formula & space group & functional & ΔH$_f$ [eV per atom] \\
\hline
Ge1 I6 Pt1 & R$\bar{3}$ & rev-vdW-DF2 & -0.17 \\
Li3 Sb2 Sc1 & P$\bar{3}$m1 & DFT-r2SCAN & -0.86 \\
Ag1 As1 S4 Tl2 & I$\bar{4}$2m & r2SCAN+rVV10 & -0.28 \\
Cl3 Cs2 K1 & Cmcm & r2SCAN+rVV10 & -2.29 \\
Ba1 Cu1 F1 S1 & P4/nmm & r2SCANh & -2.34 \\
UW4C4 & I4/m & DFT-PBE & -0.13 \\
Ga1 Ir1 Mn1 V1 & Imm2 & DFT-r2SCAN & -0.42 \\
Dy2O2IBr & P4mm & rev-vdW-DF2 & -2.97 \\
CaZrIr4Si4 & P4/mmm & DFT-r2SCAN & -1.01 \\
Au1 Cd1 Sn3 & R$\bar{3}$m & DFT-PBEsol & -0.05 \\
Ni1 Si1 Ti1 & P6$_3$mc & DFT-r2SCAN & -0.80 \\
Bi2 Ra1 Sr2 & P$\bar{3}$m1 & r2SCAN+rVV10 & -1.09 \\
As2 Cd1 Ra2 & Ibam & r2SCAN+rVV10 & -1.02 \\
As2 F3 Mn2 Ta1 & C2 & r2SCAN+rVV10 & -1.63 \\
Fe3 K1 Nb4 O12 & Im$\bar{3}$ & r2SCAN+U & -2.40 \\
Al1 Nb1 O6 Ra2 & Fm$\bar{3}$m & r2SCANh & -3.09 \\